Calculated properties

Within LAK on r²SCAN geometries, an In atom (bonded to 6 O; 3.99 Å from the defect) at interstitial H (charge +1; as a hydroxyl; nearest metals Ga at 2.2 Å, Ga at 2.4 Å, Ga at 2.7 Å, Ga at 2.7 Å and Ga at 2.8 Å) in indium gallium oxide (amorphous, 1 In per 2 Ga) (remark: such values missed their lab check, which had only other elements; a learned potential made the glass; includes a lasting rearrangement of the glass) is found to have a ¹¹⁵In quadrupole coupling C_Q (eQV_zz/h) of -270 MHz.

Within rev-vdW-DF2//r²SCAN+rVV10, the etch step (*N)3SiF + HF(g) + NH3(g) → (*N)2SiF2 + *NH + NH3(g) (HF breaking the Si-N back bond, with NH3 as the proton's relay) on a-Si3N4 with coverages of 4.3 nm⁻² for F and 4.3 nm⁻² for NH (at the Si that starts bonded to F at 1.58, N at 1.73, N at 1.77 and N at 1.80 Å, whose 1.80 Å bond breaks, 1.16 nm² cell) (remark: r2SCAN+rVV10 missed its lab check on barriers; a barrierless path may exist; a higher saddle may lie on the way; a lower path may exist; its edge-sharing tetrahedra may be unusually reactive; one patch of a glass that a learned potential made; one site of one small amorphous model; the saddle covers only a later part of the step; the surface is metastable, as it has a lower form) is found to have an E_act (measured from the beginning of the reaction pathway) of 2.61 eV and an E_TS (relative to separated reactants) of 0.70 eV.

Within DFT-r2SCAN, Al on Si's site next to interstitial Na in alpha-quartz SiO2 (P3221) (charge 0) (remark: such values missed their lab check) is found to have an initial-state ΔBE(O 1s) vs. defect-free crystal (single atom at r = 3.2 Å from defect center) of 0.22 eV, an initial-state O 1s BE shift vs. pristine bulk (one atom at 3.4 Å from the defect center, lower-valued of 2 distinct environments there) of 0.47 eV, an O 1s BE shift vs. defect-free bulk in the initial-state approximation (single atom 3.4 Å from the defect centre, higher-valued of 2 environments at this distance) of 0.60 eV, an initial-state ΔBE(Si 2p) vs. defect-free crystal (single atom at r = 3.5 Å from defect center) of -0.60 eV, an initial-state ΔBE(O 1s) vs. defect-free crystal (single atom at r = 3.5 Å from defect center) of 0.64 eV and an initial-state ΔBE(Si 2p) vs. defect-free crystal (single atom at r = 3.9 Å from defect center) of -0.60 eV.

N_O near the Al2O3/Al0.25Ga0.75N(0001) interface (2.8 Å into the amorphous Al2O3 from interface 1, the Ga face, (0001), of Al0.25Ga0.75N against Al2O3, at a site bonded to 4 Al) was studied in DFT-HSE06 (remark: one site in one model; includes a wider rearrangement of the stack; its depth differs with its charge; this method missed its lab check; includes rebonding), where its defect level above the Al0.25Ga0.75N VBM for a change of charge from +2 to +1 with atoms frozen in the initial-state geometry equals 2.85 eV, its lattice relaxation energy following the vertical +2 → +1 transition equals 2.11 eV and its total mass-weighted displacement, +2/+1 equals 8.1 amu^½ Å.

Within RPBE//rev-vdW-DF2, Al(CH3CH(CH2)CH3)(iPr-amd) adsorbed on Al/Cu-terminated η2-CuAl(001) (axes b < c < a) (iPr-amd: N,N'-diisopropylacetamidinate) (remark: the same calculation in rev-vdW-DF2 missed its lab check) is found to have an E_f (vs. Al(s), CH4(g), NH3(g), H2(g)) of 11.12 eV.

Within RPBE + harmonic transition-state theory on rescaled rev-vdW-DF2 geometries and vibrations, H diffusion toward the bulk at the Mo(111) surface (1.9 H atoms/nm², from its most stable site on the surface to that up to 2.15 Å deep, no tunneling) (remark: the same calculation in rev-vdW-DF2 missed its lab check; run without spin, though it may be magnetic) is found to have a log₁₀ rate constant (s⁻¹) at 200 °C of -3.4, a log₁₀ rate constant (s⁻¹) at 300 °C of -0.6 and a log₁₀ rate constant (s⁻¹) at 400 °C of 1.4.

Within LC-ωPBE-D3(BJ)/SMD//B3LYP-D4, the Si-O bond-breaking step in wet etching of Al silicate by aqueous HF (cluster model SiF3-OAl(OH)2(H2O)) (3 further explicit waters, etchant at 1 mol/L, associative path) (remark: this method missed its lab check; in ωB97M-V/SMD it lies below a neighboring minimum, so is no barrier from that side; includes the metal's uptake of water; the metal may hold too few waters; forms with a further bridge, which can be much lower, were left out) is found to have a fourth transition-state free energy with respect to infinitely separated reactants (hydrogen transfer, 25 °C) of -27.0 kJ mol⁻¹.

Within DFT-r2SCAN, the (Bi_Si–Ni_i) defect complex in Si (net spin 0 μB at charge +1 and 1 μB at charge 0) (remark: the pair isn't bound at some charges; depends on the cell's size; such barriers missed their lab check, and real ones can be far lower) is found to have a classical electron-capture energy barrier from the crossing of the configuration-coordinate curves, initial charge +1 of 0.12 eV and a Marcus activation energy for electron capture by the defect in charge state +1 of 0.06 eV.